Compound  System  Functional  Remark  Result
(101) surface of α-cristobalite SiO₂ with a single-silanol density of 4.9 nm⁻²  C atom (in C9H17HfN2O3; bonded to 3 H and N; one of 4 alike) of the adsorbed product of the step O-Hf(C5H5)(NMe2)2* + O3 → O-Hf(NMe2)2(C5H5O3)* (earlier: HfCp(NMe2)3 binds at O-H and loses NMe2 as HNMe2), coverage 0.61 × 10¹⁴ cm⁻²  r²SCAN ΔSCF on r²SCAN+rVV10 geometries  not checked against measurements; the product may have lower forms  C 1s CLS (reference: C bonded to 3 H and 1 N in CpHf(NMe2)3 gas) 0.31 eV; C 1s XPS binding energy shift due to initial-state effects, relative to C attached to 3 H and N in HfCp(NMe2)3 precursor vapor 0.89 eV; final-state term of ΔEB(C 1s) relative to C bonded to 3 H and N in gaseous Hf(C5H5)(NMe2)3 -0.58 eV
low-density a-InGaZnO₄ (ρ = 5.24 g/cm³)  O atom (bonded to 1 In, 1 Ga and 1 Zn at 1.82 to 2.11 Å) (the higher in coupling of 2 such), quenched structure 1, no defects  LAK on r²SCAN geometries  such values missed their lab check; a learned potential made the glass  ¹⁷O QCC (C_Q) 4.31 MHz